First-principles data

Nb2VSi2 in P4/mbm, no. 127
functional: SevenNet-0 (machine-learned potential)
elastic constant C44: 70.11 GPa
Poisson's ratio (Hill average): 0.384
longitudinal speed of sound in a polycrystal: 6.041 km/s
transverse speed of sound in a polycrystal: 2.621 km/s
elastic Debye temperature: 356.2 K

Na2ZnSnCl6 in R3, no. 146
functional: PET-MAD-S 1.6 (machine-learned potential)
elastic constant C44: 7.23 GPa
Poisson's ratio (Hill average): 0.396
longitudinal speed of sound in a polycrystal: 3.485 km/s
transverse speed of sound in a polycrystal: 1.446 km/s
elastic Debye temperature: 166.7 K

Nb4GePN2 in P-6m2, no. 187
functional: PET-OMat-S (machine-learned potential)
elastic constant C44: 129.2 GPa
Poisson's ratio (Hill average): 0.320
longitudinal speed of sound in a polycrystal: 6.385 km/s
transverse speed of sound in a polycrystal: 3.287 km/s
elastic Debye temperature: 454.5 K

B2NP in P-4m2
functional: PET-OMat-S (machine-learned potential)
elastic constant C44: 227.3 GPa
Poisson's ratio (Hill average): 0.164
Vickers hardness (empirical estimate): 29.39 GPa
longitudinal speed of sound in a polycrystal: 12.39 km/s
transverse speed of sound in a polycrystal: 7.857 km/s
elastic Debye temperature: 1248 K

WPtNi in I4mm
functional: MACE-MPA-0 (machine-learned potential)
elastic constant C44: 116.4 GPa
Poisson's ratio (Hill average): 0.333
longitudinal speed of sound in a polycrystal: 4.607 km/s
transverse speed of sound in a polycrystal: 2.304 km/s
elastic Debye temperature: 318.6 K

Rh3P3I5Br in P31m, no. 157
functional: rVV10
elastic constant C44: 7.75 GPa
Poisson's ratio (Hill average): 0.317

Mg2Sn3S5 in R-3m
functional: PET-OMat-S (machine-learned potential)
elastic constant C44: 42.66 GPa
Poisson's ratio (Hill average): 0.276
longitudinal speed of sound in a polycrystal: 4.917 km/s
transverse speed of sound in a polycrystal: 2.734 km/s
elastic Debye temperature: 323.2 K

Cd4HgSTe4 in R3m, no. 160
functional: PET-OMAD-S (machine-learned potential)
elastic constant C44: 11.57 GPa
Poisson's ratio (Hill average): 0.356
longitudinal speed of sound in a polycrystal: 3.147 km/s
transverse speed of sound in a polycrystal: 1.488 km/s
elastic Debye temperature: 156.5 K

BeZnS2 in I-42d
functional: PET-MAD-S 1.6 (machine-learned potential)
elastic constant C44: 64.38 GPa
Poisson's ratio (Hill average): 0.256
longitudinal speed of sound in a polycrystal: 6.565 km/s
transverse speed of sound in a polycrystal: 3.760 km/s
elastic Debye temperature: 485.2 K

Hf4CN2 in I4/mmm, no. 139
functional: PET-OMat-S (machine-learned potential)
elastic constant C44: 115.0 GPa
Poisson's ratio (Hill average): 0.256
longitudinal speed of sound in a polycrystal: 5.314 km/s
transverse speed of sound in a polycrystal: 3.042 km/s
elastic Debye temperature: 421.4 K

Hf4AgGaN2 in P-6m2, no. 187
functional: PET-MAD-S 1.6 (machine-learned potential)
elastic constant C44: 50.37 GPa
Poisson's ratio (Hill average): 0.299
longitudinal speed of sound in a polycrystal: 4.424 km/s
transverse speed of sound in a polycrystal: 2.370 km/s
elastic Debye temperature: 314.4 K

Sc2NiAg in P4/mmm, no. 123
functional: SevenNet-0 (machine-learned potential)
elastic constant C44: 21.04 GPa
Poisson's ratio (Hill average): 0.385
longitudinal speed of sound in a polycrystal: 4.366 km/s
transverse speed of sound in a polycrystal: 1.886 km/s
elastic Debye temperature: 241.1 K

NbRuAs in F-43m
functional: DFT-r2SCAN
elastic constant C44: 84.28 GPa
Poisson's ratio (Hill average): 0.335
longitudinal speed of sound in a polycrystal: 5.893 km/s
transverse speed of sound in a polycrystal: 2.936 km/s
elastic Debye temperature: 378.2 K

MgPd5Se in P4/mmm, no. 123
functional: PET-OMat-S (machine-learned potential)
elastic constant C44: 53.65 GPa
Poisson's ratio (Hill average): 0.339
longitudinal speed of sound in a polycrystal: 4.454 km/s
transverse speed of sound in a polycrystal: 2.200 km/s
elastic Debye temperature: 289.4 K

TiRhAl in P63/mmc, no. 194
functional: MACE-MPA-0 (machine-learned potential)
elastic constant C44: 17.19 GPa
Poisson's ratio (Hill average): 0.383
longitudinal speed of sound in a polycrystal: 5.648 km/s
transverse speed of sound in a polycrystal: 2.462 km/s
elastic Debye temperature: 336.7 K

CaIrCoSi2 in I-4m2, no. 119
functional: PET-OMat-S (machine-learned potential)
elastic constant C44: 81.27 GPa
Poisson's ratio (Hill average): 0.236
longitudinal speed of sound in a polycrystal: 5.716 km/s
transverse speed of sound in a polycrystal: 3.361 km/s
elastic Debye temperature: 439.5 K